Crystal & Symmetry & Case & Theory & Result \\
\hline
As3Pd4SbSr2 & P-4m2 & - & N12 & DOS near E_F (about ±0.2 eV) 0.516 states/eV per atom \\
Al3Ru3TaTi & Pmm2 & - & vdW-DF2 & DOS near E_F (about ±0.2 eV) 0.680 states/eV per atom \\
AuNb8 & I4/mmm & (001) plane strained biaxially by +1% & HSE12s & DOS near E_F (about ±0.2 eV) 0.753 states/eV per atom; energy relative to the unstrained structure 2.900 meV atom⁻¹; avg. in-plane stress (+ = tension) 2.543 GPa \\
CuFe2MoPt4 & P4/mmm & (001) plane strained biaxially by +0.75% & r²SCAN & DOS near E_F (about ±0.2 eV) 0.552 states/eV per atom; spin polarization around the Fermi energy -21.67 %; largest local spin magnetic moment μ_spin 3.285 μB; energy relative to the unstrained structure 1.613 meV atom⁻¹; avg. in-plane stress (+ = tension) 2.348 GPa \\
FeGa4Ge2Sc2 & I4/mmm & - & GAM & DOS near E_F (about ±0.2 eV) 0.403 states/eV per atom \\
AlIn2O6Ru & R-3 & at the lattice parameters of Bi2RuAlO6 & WC & DOS near E_F (about ±0.2 eV) 0.457 states/eV per atom; spin polarization around the Fermi energy -98.65 %; largest local spin magnetic moment μ_spin 0.787 μB \\
Co2PdPt4 & I4mm & - & GGA-PBEsol & DOS near E_F (about ±0.2 eV) 1.205 states/eV per atom; spin polarization around the Fermi energy -29.55 %; largest local spin magnetic moment μ_spin 1.987 μB \\
Mg2Sc2Pt3 & R-3m & - & LDA & DOS near E_F (about ±0.2 eV) 0.542 states/eV per atom \\
CaMgPd2Si2 & P-3m1 & +1% uniaxial deformation along [11-20], cell otherwise fixed & r²SCAN & DOS near E_F (about ±0.2 eV) 0.393 states/eV per atom; energy relative to the unstrained structure 1.133 meV atom⁻¹; applied uniaxial stress (σ > 0 for tension) 1.864 GPa \\
TlSnBi & R3m & - & HSE & DOS near E_F (about ±0.2 eV) 0.305 states/eV per atom; Fermi velocity averaged over the Fermi surface 7.408 10⁵ m/s \\
zirconium monogermanide & P63/mmc & starting from the wurtzite structure & SOGGA & DOS near E_F (about ±0.2 eV) 0.182 states/eV per atom; energy difference ΔE with respect to the Pnma phase 624.3 meV atom⁻¹ \\
Nb6FeBi2 & P-62m & -1.5% biaxial strain in the (11-20) plane & HSEsol+SOC & DOS near E_F (about ±0.2 eV) 0.558 states/eV per atom \\
Ge2Ru & P4/mmm & - & SCAN & DOS near E_F (about ±0.2 eV) 0.187 states/eV per atom; Fermi velocity averaged over the Fermi surface 3.243 10⁵ m/s \\
Nb3Ru & Pm-3n & - & optB88-vdW & DOS near E_F (about ±0.2 eV) 0.758 states/eV per atom \\
AsBa2N4V & P4mm & - & LDA & DOS near E_F (about ±0.2 eV) 0.181 states/eV per atom \\
Sc3GaO & C2/c & - & BEEF-vdW & DOS near E_F (about ±0.2 eV) 0.491 states/eV per atom \\